Calculations on Ga2AlAs3 in Imm2 (-1.5% biaxial strain in the (001) plane) with GLLB-SC yield a computed lowest direct bandgap of 1.797 eV.
Calculations on La₂ScAlO₆ in Fm-3m with MACE-MPA-0 (machine-learned potential) yield a Hill shear modulus of 90.94 GPa, a VRH Young's modulus of 233.2 GPa, a stiffness matrix element C11 of 327.5 GPa, a stiffness matrix element C12 of 104.3 GPa, a stiffness matrix element C44 of 79.30 GPa and a ν_H of 0.282.
Calculations on BiRu2AsO6 in R3 (+1% biaxial strain in the (0001) plane) with MACE-MPA-0 (machine-learned potential) (remark: doubtful: it relaxed to a cell whose proportions differ from the given one's by over 8%) yield a cell volume per atom of 12.9 A^3/atom.
With RPBE+D3, we obtain for InAg₇S₄ in C2/m a computed E_gap of 0.65 eV.
With GGA-PBEsol, we obtain for Mn₂NiAgSb₂ in R3m a computed E_gap of 0.00 eV.
With rev-vdW-DF2, we obtain for SnZnSSe in P-6m2 (at 1 GPa) a cell length a of 3.856 angstrom, a lattice parameter c of 17.16 angstrom, a theoretical density of 4.437 g/cm^3, a nearest-neighbor distance averaged over all atoms of 2.482 angstrom, a minimum distance from S to its nearest neighbors of 2.232 angstrom and a maximum distance from S to its first-shell neighbors of 2.232 angstrom.
With LAK, we obtain for Co₂CuIn in P3m1 (on the lattice of Co2CuAl) a N(E) within ~0.2 eV of E_F of 0.434 states/eV per atom and a maximum site-projected spin moment of 2.002 Bohr magnetons.
With PET-OMat-S (machine-learned potential), we obtain for Sc₃BSn in Pm-3m a polycrystalline longitudinal elastic wave velocity v_l of 6.438 km/s, a transverse wave speed c_T in a polycrystalline solid of 3.979 km/s and an elastic-constant Debye temperature T_D of 479.8 K.